Simulation summary

| crystal | symmetry | case | theory | remark | result | measured |
|---|---|---|---|---|---|---|
| orthorhombic Cu3 S2 Te2 V1 | #35 | neutral vanadium antisite on the Te site, 32-atom cell | r2SCAN+D3(BJ) | - | calculated max. energy gap near E_F 0.536 eV; calculated electronic gap between occupied and empty levels 0.536 eV | - |
| W2TiVO8 | Imm2 | (100) surface, 10.1 Å film | AM05 | doubtful: it includes the strain energy of another functional's geometry | surface energy σ 0.94 J m⁻² | - |
| Zr2WMo3 | R-3m | neutral Zr vacancy, 24-atom cell | r2SCAN meta-GGA | - | mean outward relaxation of the nearest neighbours around the defect -0.010 Å; largest host-atom relaxation distance 0.021 Å | - |
| NbSn2S6 | C2/m | sheet, 1 layer | r2SCAN+rVV10 | - | E_vac − E_F 5.77 eV | - |
| orthorhombic Ag5 Al1 Au2 | #55 | neutral Al antisite on the Ag site (site 1 of 3), 32-atom cell, from the pure elements | DFT (PBEsol) | - | energy of formation -0.31 eV | - |
| Nb2MoRu4Ag | P4/mmm | Cu substituting for Ag, 1 in 4 | SG4 | doubtful: it includes the strain energy of another functional's geometry | substitution energy -0.70 eV | - |
| LiTiSi2O6 | C2/c | (001) surface, 9.9 Å film | r2SCAN+D3(BJ) | - | highest spin magnetic moment among all atomic sites 0.000 μB | - |
| inverse Heusler Mn2CoGa | F-43m | (110) surface, 4.0 Å film | HISS | - | E_vac − E_F 3.86 eV | - |
| Mg3WRh4 | I4/mmm | (100) surface, 4.3 Å film | DFT (PBEsol) | - | E_vac − E_F 4.00 eV | - |
| orthorhombic Al2 In1 P1 Sb2 | #44 | - | PET-OMat-S+D3(BJ) (machine-learned potential) | - | isotropic shear modulus μ (Hill approximation) 28.56 GPa; Young's modulus E in the Hill approximation 73.65 GPa; Poisson's ratio (Voigt–Reuss–Hill average) 0.289; longitudinal sound velocity v_l (polycrystalline) 4.656 km/s; isotropic aggregate V_S 2.536 km/s; elastic Debye temperature θ_D 278.6 K | - |
| orthorhombic Co1 Cu1 Fe1 Ge2 | #51 | Li replacing Cu, 25% Li | r2SCAN meta-GGA | - | unit-cell parameter a 4.900 Å; lattice parameter b 3.885 Å; cell parameter along the c axis 6.583 Å; avg. dopant–NN distance (12 neighbors) 2.587 Å; relative change in volume per atom -0.088 % | - |
| tetragonal In1 Zn1 Zr2 (110) | #123 | 6.4 Å film | r2SCAN meta-GGA | - | ⟨d_NN⟩ 2.946 Å; slab thickness between the outermost nuclei 4.714 Å; shortest interatomic distance 2.863 Å | - |
| trigonal B2 Zr1 | #164 | Sc replacing Zr, 1 in 18 | DFT-LDA | - | electronic DOS in a window of about ±0.4 eV centered on the Fermi energy 0.081 states/eV per atom | - |
| trigonal La1 Pd1 Pt2 Si2 (112̄0) | #164 | 10.5 Å film | r2SCAN+SOC | - | electronic DOS in a window of about ±0.2 eV centered on the Fermi energy 0.436 states/eV per atom | - |
| tetragonal Pt1 Rh1 Ru2 | #99 | - | DFT (PBEsol) | - | electronic DOS in a window of about ±0.4 eV centered on the Fermi energy 1.051 states/eV per atom | - |
| tetragonal Cs2 F5 Mo1 O1 (100) | #107 | 12.9 Å film | DFT (PBEsol) | - | electron affinity χ 3.41 eV | - |
| orthorhombic Mo1 N2 Zr1 | #62 | B replacing N (next to 3 Mo and 3 Zr), 1 in 16 | DFT (PBEsol) | - | electronic DOS in a window of about ±0.4 eV centered on the Fermi energy 0.276 states/eV per atom | - |
| orthorhombic Ni1 Si1 V1 (010) | #62 | 3.5 Å film | BEEF-vdW | - | magnetization M 0.32 Bohr magnetons per atom | - |
| tetragonal Ru2 Ta1 (001) | #141 | 6.0 Å film | r2SCAN+SOC | - | electronic DOS in a window of about ±0.2 eV centered on the Fermi energy 0.961 states/eV per atom | - |
| Pt3Cu8 | C2/m | Fe substituting for Pt (next to 11 Cu and 1 Pt), 1 in 9 | r2SCAN+rVV10 | - | electronic DOS in a window of about ±0.4 eV centered on the Fermi energy 0.369 states/eV per atom; spin polarisation in the vicinity of the Fermi level -15.51 %; total magnetization of the cell 3.348 μB; highest spin magnetic moment among all atomic sites 3.187 μB | - |
| rhombohedral Mg1 Pb3 S4 | #166 | neutral Pb vacancy (site 2 of 2), 32-atom cell, from the pure elements | LAK | doubtful: it includes the strain energy of another functional's geometry | energy of formation 2.51 eV | - |
| γ′-GaSe | R-3m | sheet, 2 layers | r2SCAN+rVV10 | - | electron affinity χ 3.80 eV | GaSe (phase not stated): electron affinity = 3.35 eV |
| tetragonal B1 C2 La1 Y1 | #107 | - | HSE06 hybrid DFT | - | electronic DOS in a window of about ±0.4 eV centered on the Fermi energy 0.243 states/eV per atom | - |
| cubic ZrC | - | Pb replacing Zr, 1 in 16 | r2SCAN+SOC | - | electronic DOS in a window of about ±0.4 eV centered on the Fermi energy 0.189 states/eV per atom | - |